Computed values

[r2SCAN+SOC] MgZnIn (space group P-6m2), (11-20) facet, film thickness 11.6 Å: surface energy γ = 0.7 J/m^2
[PET-OMat-S (machine-learned potential)] WCo5Al4 (space group P4/mmm), (110) facet, film thickness 3.9 Å: surface energy γ = 2.3 J/m^2
[HSE06] Mg4LaIr2 (space group P42/mnm), (100) surface, 12.6 Å film (remark: doubtful: it includes the strain energy of another functional's geometry): surface energy γ = 1.3 J/m^2
[MS-B86bl] Bi2Sb2Te3 (space group R-3m), (11-20) facet, film thickness 4.4 Å (remark: doubtful: it includes the strain energy of another functional's geometry): surface energy γ = 0.2 J/m^2
[HSE06] Zr4VCN4 (space group I4mm), (110) facet, film thickness 6.8 Å (remark: doubtful: it includes the strain energy of another functional's geometry): surface energy γ = 1.6 J/m^2
[MACE-MPA-0 (machine-learned potential)] SnHgS2 (space group P-1), (010) facet, film thickness 10.4 Å: surface energy γ = 0.2 J/m^2
[PBEsol] Ta3Al (space group Cmcm), (010) facet, film thickness 4.7 Å: surface energy γ = 2.4 J/m^2
[HSE06] SrPdTe (space group I41md), (110) surface, 9.4 Å film: surface energy γ = 0.5 J/m^2
[HSE06] FeCo8Ni3 (space group P-31m), (10-10) facet, film thickness 11.1 Å (remark: doubtful: it includes the strain energy of another functional's geometry): surface energy γ = 1.7 J/m^2
[r2SCAN] TaMo3C2N2 (space group P-6m2), (11-20) facet, film thickness 7.2 Å: surface energy γ = 3.1 J/m^2
[EAM (force field)] Zr4CoNi (space group I422), (100) surface, 6.3 Å film: surface energy γ = 2.1 J/m^2
[optB86b-vdW] Ru2ZnAl3 (space group P4/mmm), (101) facet, film thickness 11.7 Å (remark: doubtful: it includes the strain energy of another functional's geometry): surface energy γ = 2.5 J/m^2
[vdW-DF3-opt1] Na2ZnPH (space group P21/m), (010) surface, 9.9 Å film (remark: doubtful: it includes the strain energy of another functional's geometry): surface energy γ = 0.6 J/m^2
[LDA] SnPtO4 (space group I41md), (110) facet, film thickness 11.6 Å (remark: doubtful: it includes the strain energy of another functional's geometry): surface energy γ = 1.9 J/m^2
[PBEsol] TiPdGe (space group P-6m2), (11-20) facet, film thickness 4.3 Å: surface energy γ = 1.8 J/m^2
[PET-OMat-S (machine-learned potential)] VSn2 (space group P6422), (0001) surface, 12.1 Å film: surface energy γ = 0.7 J/m^2
[PBEsol+D3(BJ)] InGaAl2P2Sb2 (space group Cm), (010) surface, 8.3 Å film (remark: doubtful: it includes the strain energy of another functional's geometry): surface energy γ = 0.7 J/m^2
[MS1] GaAl3As2Sb2 (space group P3m1), (11-20) facet, film thickness 6.3 Å (remark: doubtful: it includes the strain energy of another functional's geometry): surface energy γ = 0.6 J/m^2
[PBEsol] KLiZnO2 (space group C2/m), (110) facet, film thickness 9.4 Å: surface energy γ = 0.9 J/m^2
[PBEsol] TiW3 (space group R-3m), (0001) facet, film thickness 3.7 Å: surface energy γ = 3.3 J/m^2
[PBEsol] Be3ZnCd2Se3Te3 (space group P31m), (10-10) facet, film thickness 6.1 Å: surface energy γ = 0.4 J/m^2
[PET-OMat-S (machine-learned potential)] Ca3Ni2Ga4 (space group C2/m), (010) facet, film thickness 8.6 Å: surface energy γ = 0.8 J/m^2
[SG4] Sc3GeS2 (space group P-3m1), (11-20) facet, film thickness 7.4 Å (remark: doubtful: it includes the strain energy of another functional's geometry): surface energy γ = 1.3 J/m^2
[MACE-MPA-0 (machine-learned potential)] anatase-type ZrO2, (110) facet, film thickness 7.1 Å: surface energy γ = 1.4 J/m^2; vs lab value: ZrO2 (monoclinic, P21/c): mean surface energy 2.9 J/m² (surface enthalpy, hydrated surface, averaged over facets, calorimetry on nanoparticles)
[WC] Ga2Al2BAs5 (space group R3m), (11-20) facet, film thickness 5.8 Å (remark: doubtful: it includes the strain energy of another functional's geometry): surface energy γ = 0.7 J/m^2
[PBEsol] WMoGe2 (space group P-6m2), (11-20) facet, film thickness 9.5 Å: surface energy γ = 2.4 J/m^2
[PBEsol] LaMn6Sn4Ge2 (space group P6/mmm), (10-11) surface, 4.1 Å film: surface energy γ = 1.5 J/m^2
[PBEsol] KBS2 (space group R-3c), (10-11) facet, film thickness 10.7 Å: surface energy γ = 0.2 J/m^2
[r2SCAN] B2 ScAg (space group Pm-3m), (110) surface, 7.2 Å film: surface energy γ = 1.3 J/m^2
[SevenNet-0 (machine-learned potential)] RbGeSbBr6 (space group P312), (11-20) facet, film thickness 3.6 Å: surface energy γ = 0.1 J/m^2
[PET-OMat-S+D3(BJ) (machine-learned potential)] KCuTe (space group P63/mmc), (11-20) surface, 4.4 Å film: surface energy γ = 0.5 J/m^2
[r2SCAN] WMn2Si (space group Fm-3m), (110) surface, 4.1 Å film (remark: doubtful: it includes the strain energy of another functional's geometry): surface energy γ = 2.4 J/m^2